r2SCAN+D4 run on Sr2CaAg2 [P4/mbm], neutral Ca vacancy defect (VCa), simulation box of 30 atoms finished: density of states within about 0.4 eV of the Fermi level = 0.641 states/eV per atom
WC run on Ti3Se4 [P63/m], Ga on the Ti site (GaTi), 16.7% Ga doping finished: density of states within about 0.4 eV of the Fermi level = 0.655 states/eV per atom
r²SCAN run on ScCu9Al2 [C2/m], neutral Cu vacancy (6-fold site), 36-atom cell finished: density of states within about 0.4 eV of the Fermi level = 0.422 states/eV per atom
r2SCAN+rVV10 run on MnGaGe [P4/nmm] finished: density of states within about 0.4 eV of the Fermi level = 0.443 states/eV per atom, spin polarisation near the Fermi level = -23.55 %, largest spin moment on one atom = 3.414 μB; vs experiment: ordered moment = 1.66 μB (Cu2Sb type, for Mn, M(I) site)
PBEsol run on Nb15In [Pm-3m], neutral N interstitial (N_{i}), simulation box of 32 atoms finished: density of states within about 0.4 eV of the Fermi level = 0.999 states/eV per atom
PBEsol run on Yb3Pd4 [R-3], Ta on the Yb site (TaYb), substitution level 1/12 finished: density of states within about 0.4 eV of the Fermi level = 6.108 states/eV per atom
PBEsol run on manganese aluminum [P4/mmm] finished: density of states within about 0.4 eV of the Fermi level = 0.594 states/eV per atom, spin polarisation near the Fermi level = -40.08 %, largest spin moment on one atom = 2.295 μB; vs experiment: MnAl (τ, P4/mmm): ordered moment = 1.94 μB (for Mn)
r²SCAN run on MgCu2O3 [Pmmn], Ga on the Mg site (GaMg), substitution level 1/8 finished: density of states within about 0.4 eV of the Fermi level = 0.393 states/eV per atom
PBEsol run on CoAg4Cu3 [P3m1] finished: density of states within about 0.4 eV of the Fermi level = 0.509 states/eV per atom, spin polarisation near the Fermi level = -42.07 %, largest spin moment on one atom = 1.773 μB
BEEF-vdW run on W2MoAl [Ama2], Nb on the Mo site (NbMo), substitution level 1/8 finished: density of states within about 0.4 eV of the Fermi level = 0.393 states/eV per atom
r2SCAN+rVV10 run on Ni8Sn2Sb [Immm], neutral Ni vacancy defect (VNi) (10-fold site), simulation box of 33 atoms finished: density of states within about 0.4 eV of the Fermi level = 0.755 states/eV per atom
r²SCAN run on Au2Cu [P-62m] finished: density of states within about 0.4 eV of the Fermi level = 0.289 states/eV per atom
HISS+SOC run on TiPdGe [P-62m], Nb on the Pd site (NbPd), 16.7% Nb doping (remark: doubtful: this method may have relaxed the cell to another structure than the given one) finished: density of states within about 0.4 eV of the Fermi level = 0.367 states/eV per atom
r2SCAN+D3(BJ)-ATM run on La2Ir4CuGa3 [P-4m2], neutral La-on-Ga antisite defect (LaGa) (4-fold site), simulation box of 30 atoms finished: density of states within about 0.4 eV of the Fermi level = 0.399 states/eV per atom
optB86b-vdW run on Pd4Ni2Ge2Si [Amm2], neutral Pd-on-Si antisite defect (PdSi), simulation box of 36 atoms finished: density of states within about 0.4 eV of the Fermi level = 0.456 states/eV per atom
HSE12 run on Pt3Pd13 [Amm2], neutral He interstitial (He_{i}), simulation box of 32 atoms finished: density of states within about 0.4 eV of the Fermi level = 1.000 states/eV per atom
SG4 run on Pt6Ga8Ge [R-3] finished: density of states within about 0.4 eV of the Fermi level = 0.219 states/eV per atom
HSE06 run on AgSeO3, neutral Se-on-Ag antisite defect (SeAg) in a sheet, simulation box of 20 atoms finished: density of states within about 0.4 eV of the Fermi level = 0.131 states/eV per atom
LDA run on Co3Ni2Cu5 [P3m1], Pd substituting for Cu (site 2 of 5), 20% Pd finished: density of states within about 0.4 eV of the Fermi level = 0.831 states/eV per atom, spin polarisation near the Fermi level = -47.79 %, net spin moment of the cell = 5.919 μB, largest spin moment on one atom = 1.637 μB
LDA run on TiMo2Ge6 [C222], Al on the Ge site (AlGe) (next to 5 Ge, 2 Mo and 3 Ti), substitution level 1/24 finished: density of states within about 0.4 eV of the Fermi level = 0.406 states/eV per atom
r2SCAN-L run on Sc2Au2Zn3 [C2/m] finished: density of states within about 0.4 eV of the Fermi level = 0.545 states/eV per atom
LDA run on MoPd12 [Im-3] finished: density of states within about 0.4 eV of the Fermi level = 1.216 states/eV per atom
HSE06+D3(BJ) run on ordered Zr0.5Ti0.5SnS4 [P2/m], Sb on the S site (SbS) (next to 2 Sn and 1 Zr), substitution level 1/16 finished: density of states within about 0.4 eV of the Fermi level = 0.174 states/eV per atom
r²SCAN run on ordered Ta1.5Nb2.5C3Si [P3m1], W on the Ta site (WTa) (site 3 of 3), 16.7% W doping finished: density of states within about 0.4 eV of the Fermi level = 0.383 states/eV per atom
r²SCAN run on Zr2Co3Si5 [C2/c] finished: density of states within about 0.4 eV of the Fermi level = 0.293 states/eV per atom, spin polarisation near the Fermi level = 1.11 %, largest spin moment on one atom = 0.475 μB
r²SCAN run on Ti3Co2Ni2Zn [Cm] finished: density of states within about 0.4 eV of the Fermi level = 0.698 states/eV per atom, spin polarisation near the Fermi level = 22.63 %, largest spin moment on one atom = 1.474 μB
PBEsol run on Pd15AuIn4 [P4/mmm], neutral Pd vacancy defect (VPd) (site 5 of 6), simulation box of 40 atoms finished: density of states within about 0.4 eV of the Fermi level = 0.798 states/eV per atom
HSE06 run on luberoite (Pt5Se4) finished: density of states within about 0.4 eV of the Fermi level = 0.247 states/eV per atom
r²SCAN run on La2Pt5Zn5 [Pmmm], Fe on the Pt site (FePt) (next to 6 Zn), substitution level 1/10 finished: density of states within about 0.4 eV of the Fermi level = 0.486 states/eV per atom, spin polarisation near the Fermi level = -8.56 %, net spin moment of the cell = 3.005 μB, largest spin moment on one atom = 3.149 μB
r²SCAN run on TaV4Ni [Cmmm] finished: density of states within about 0.4 eV of the Fermi level = 1.129 states/eV per atom
HSE03 run on YNiIn [P31m], Hf on the Y site (HfY), substitution level 1/9 finished: density of states within about 0.4 eV of the Fermi level = 0.548 states/eV per atom
r²SCAN run on Pt2B [P63/mmc], S on the B site (SB), substitution level 1/8 finished: density of states within about 0.4 eV of the Fermi level = 0.413 states/eV per atom